DFT results

[r²SCAN+rVV10 shifted to the HSE06 gap] SrSnSe2 (Cm, monoclinic): n∞ = 3.45, optical dielectric constant = 11.9, index of refraction at 589 nm = 3.87, birefringence in the long-wavelength limit = 0.599, refractive-index anisotropy at 589 nm = 0.147, energy at which direct absorption first reaches 1 per micrometre = 0.75 eV
[r²SCAN+rVV10 shifted to the HSE06 gap] Rb2LiCl3 (Cmcm, orthorhombic): n∞ = 1.60, optical dielectric constant = 2.57, index of refraction at 589 nm = 1.62, birefringence in the long-wavelength limit = 0.007, refractive-index anisotropy at 589 nm = 0.008, Abbe number = 53
[r²SCAN+rVV10 shifted to the HSE06 gap] BaAtF (P4/nmm, tetragonal): n∞ = 2.00, optical dielectric constant = 4.02, index of refraction at 589 nm = 2.07, birefringence in the long-wavelength limit = 0.023, refractive-index anisotropy at 589 nm = 0.024, Abbe number = 24
[r²SCAN+rVV10 shifted to the HSE06 gap] Ba2SrIn2As4 (C2/m): n∞ = 3.28, optical dielectric constant = 10.7, index of refraction at 589 nm = 3.70, birefringence in the long-wavelength limit = 0.364, refractive-index anisotropy at 589 nm = 0.273, energy at which direct absorption first reaches 1 per micrometre = 0.94 eV
[r²SCAN shifted to the HSE06 gap] La3Ga4AmO12 (Pm, monoclinic): n∞ = 1.98, optical dielectric constant = 3.92, index of refraction at 589 nm = 2.01, birefringence in the long-wavelength limit = 0.022, refractive-index anisotropy at 589 nm = 0.027, Abbe number = 50
[r²SCAN shifted to the HSE06 gap] CuTeF6 (C2/c, monoclinic): n∞ = 1.80, optical dielectric constant = 3.23, index of refraction at 589 nm = 1.89, birefringence in the long-wavelength limit = 0.129, refractive-index anisotropy at 589 nm = 0.172, Abbe number = 8.2
[r²SCAN+U+rVV10 shifted to the HSE06 gap] CsMnRuCl6 (P312): n∞ = 1.79, optical dielectric constant = 3.21, index of refraction at 589 nm = 2.01, birefringence in the long-wavelength limit = 0.050, refractive-index anisotropy at 589 nm = 0.426, energy at which direct absorption first reaches 1 per micrometre = 2.04 eV
[r²SCAN+rVV10 shifted to the HSE06 gap] CsRbGeO2Se (C2/m): n∞ = 1.81, optical dielectric constant = 3.27, index of refraction at 589 nm = 1.85, birefringence in the long-wavelength limit = 0.186, refractive-index anisotropy at 589 nm = 0.212, Abbe number = 26
[r²SCAN+U shifted to the HSE06 gap] Cu5Mn2O2(PO4)4 (C2, monoclinic): n∞ = 1.93, optical dielectric constant = 3.72, index of refraction at 589 nm = 2.04, birefringence in the long-wavelength limit = 0.149, refractive-index anisotropy at 589 nm = 0.197, energy at which direct absorption first reaches 1 per micrometre = 2.48 eV
[r²SCAN+U shifted to the HSE06 gap] Ba2LaCr2TaO8 (P4/mmm, tetragonal): n∞ = 2.23, optical dielectric constant = 4.98, index of refraction at 589 nm = 2.34, birefringence in the long-wavelength limit = 0.141, refractive-index anisotropy at 589 nm = 0.225, energy at which direct absorption first reaches 1 per micrometre = 3.09 eV
[r²SCAN shifted to the HSE06 gap] Sr3Al2(SeO3)6 (R-3c): n∞ = 1.80, optical dielectric constant = 3.24, index of refraction at 589 nm = 1.83, birefringence in the long-wavelength limit = 0.133, refractive-index anisotropy at 589 nm = 0.143, Abbe number = 41
[r²SCAN shifted to the HSE06 gap] RbK2LaF6 (R3, rhombohedral): n∞ = 1.40, optical dielectric constant = 1.97, index of refraction at 589 nm = 1.41, birefringence in the long-wavelength limit = 0.002, refractive-index anisotropy at 589 nm = 0.003, Abbe number = 86